Calculated properties

At the r²SCAN level, BaNb2N4 (space group Cc) shows an average LO phonon energy of 60 meV.

According to r²SCAN, LiAlSi (space group F-43m) has an average LO phonon energy of 52 meV.

At the r²SCAN level, SmSF (space group P4/nmm) shows an average LO phonon energy of 43 meV.

According to r²SCAN, Lu15ScO24 (space group C2) has an average LO phonon energy of 70 meV.

At the r²SCAN+rVV10 and r²SCAN level, Hg2CdS3 (space group Cc) shows an average LO phonon energy of 25 meV.

According to r²SCAN, MgZn3O4 (space group Cm) has an average LO phonon energy of 73 meV.

At the r²SCAN level, ordered Ga0.875Al0.125P (space group F-43m) shows an average LO phonon energy of 50 meV.

According to r²SCAN, Zn5TeSe4 (space group I-4m2) has an average LO phonon energy of 30 meV.

According to r²SCAN+rVV10 and r²SCAN, germanium diarsenide (GeAs2) (space group Pbam) has an average LO phonon energy of 25 meV.

According to r²SCAN+rVV10 and r²SCAN, SrYCuTe2Se (space group Cmcm) has an average LO phonon energy of 22 meV.

At the r²SCAN level, BaSiO3 (space group R-3m) shows an average LO phonon energy of 70 meV.

According to r²SCAN, Al(TeO3)F (space group P2_1/c) has an average LO phonon energy of 71 meV.